Crystal, Case, Theory, Remark, Result
polar orthorhombic (Pca21) HfO2 with Tb on 12.5% of the cation sites and compensating vacancies on 3.12% of the O sites, "stress-free, one quasi-random Hf28Tb4O62 cell", r2SCAN+rVV10, -, "mean static relative permittivity at constant strain 22.1; εa at fixed strain (static, long axis) 19.3; strain-clamped static dielectric constant εbb 22.2; polar-axis (c) static dielectric constant, strain-clamped 24.7"
polar orthorhombic (Pca21) ZrO2 with Tm on 18.8% of the cation sites and compensating vacancies on 4.69% of the O sites, "zero pressure, one Zr26Tm6O61 SQS", HSE, the polar phase is strongly distorted, "mean static relative permittivity at constant strain 28.3; εa at fixed strain (static, long axis) 22.8; strain-clamped static dielectric constant εbb 26.0; polar-axis (c) static dielectric constant, strain-clamped 36.1"
"strontium-doped HfO2, monoclinic P21/c polymorph, 6.25% cation-site substitution, 3.12% of O sites vacant as compensation", "εxx = εyy = +2% referred to the polar phase's (111) plane, this phase's own lowest-energy orientation, one SQS realization, Hf30Sr2O62", r²SCAN, not checked against measurements, "mean static relative permittivity at constant strain 18.9; zero-frequency out-of-plane permittivity, strain-clamped, with long axis roughly 55° and twofold axis roughly 55° from the film normal and the normal in the obtuse monoclinic angle 20.4; mean optical dielectric constant 4.54; ε_min^S (static, smallest principal value) 15.8; ε2^S (static, ε1^S ≤ ε2^S ≤ ε3^S, principal values) 20.1; highest principal component of the static clamped-strain permittivity 20.8"
"ZrO2:Si (Pca2₁, Si on 6.25% of cation sites)", "(001)-oriented film at -2% biaxial strain, single Zr30Si2O64 special quasirandom structure", r2SCAN+rVV10, not checked against measurements, "mean static relative permittivity at constant strain 25.8; through-thickness static dielectric constant at fixed strain 32.5; mean optical dielectric constant 4.94; εa at fixed strain (static, long axis) 18.9; strain-clamped static dielectric constant εbb 26.0; polar-axis (c) static dielectric constant, strain-clamped 32.5"